Computed values

Q: What does PET-OMat-S (machine-learned potential) give for AlCr3GaMn (P4mm)?
A: The B_0 is 153 GPa.

Task: estimate the PET-OMat-S (machine-learned potential) result for ordered Sc0.8In0.2N (I4/mmm).
Answer: B_0 184 GPa

Task: estimate the MACE-MPA-0+D3(BJ) (machine-learned potential) result for SbScSe2Te (R3m).
Answer: B_0 40 GPa

Task: estimate the DFT (PBEsol) result for Ge7Si6Sn (C2).
Answer: B_0 76 GPa

Task: estimate the GFN1-xTB (tight binding) result for ordered Si0.625Ge0.375 (P-43m).
Answer: B_0 79 GPa

Q: What does PET-OMat-S (machine-learned potential) give for B5P8Sc3 (Pm)?
A: The B_0 is 67 GPa.

Task: estimate the PET-MAD-S 1.6 (machine-learned potential) result for ScAl2Ru3 (P-3m1).
Answer: B_0 178 GPa

Task: estimate the PET-OMat-S (machine-learned potential) result for HfTiZr3N5 (Imm2).
Answer: B_0 242 GPa

Task: estimate the DFT (PBEsol) result for PdSSe (Pca2_1).
Answer: B_0 46 GPa

Q: What does PET-MAD-S 1.6 (machine-learned potential) give for HfVTi2Si8 (Cm)?
A: The B_0 is 135 GPa.

Task: estimate the DFT (PBEsol) result for In3NPSb (P3m1).
Answer: B_0 62 GPa

Q: What does GFN1-xTB (tight binding) give for ordered In0.5Al0.5P0.75As0.25 (Cmm2)?
A: The B_0 is 68 GPa.

Task: estimate the PET-OMat-S (machine-learned potential) result for ordered PdGe0.5Si0.5 (Pmn2_1).
Answer: B_0 134 GPa

Q: What does PET-OMat-S+D3(BJ) (machine-learned potential) give for HfO5W (Pmm2)?
A: The B_0 is 181 GPa.

Q: What does MACE-MPA-0+D3(BJ) (machine-learned potential) give for ordered Hf0.75Zr0.25O2 (P1)?
A: The B_0 is 215 GPa.

Q: What does PBEsol+D3(BJ) give for NaCl (sodium chloride)?
A: The B_0 is 30 GPa.
In the lab, it shows a bulk modulus of 25.2 GPa (single crystal, 310 K, from single-crystal elastic constants).

Task: estimate the PET-OMat-S (machine-learned potential) result for Ga2Pt9Sn (P-3m1).
Answer: B_0 200 GPa

Task: estimate the PET-MAD-S 1.6 (machine-learned potential) result for Bi3SbSe2Te4 (Cm).
Answer: B_0 21 GPa

Task: estimate the DFT (PBE) result for ordered VCoSn0.25Si0.75 (P-43m).
Answer: B_0 179 GPa

Task: estimate the r2SCAN meta-GGA result for CSiTa2 (P4/mmm).
Answer: B_0 223 GPa

Q: What does DFT (PBEsol) give for ordered Cd0.5Hg0.5Se0.5Te0.5 (P3m1)?
A: The B_0 is 45 GPa.

Q: What does PET-OMat-S (machine-learned potential) give for Fe2Ni9Pt (P-3m1)?
A: The B_0 is 184 GPa.

Q: What does EAM (force field) give for ordered Zr0.5Ti0.5W6 (Cmmm)?
A: The B_0 is 264 GPa.

Q: What does MACE-MPA-0 (machine-learned potential) give for AgCl4Cs3 (Pm-3m)?
A: The B_0 is 12 GPa.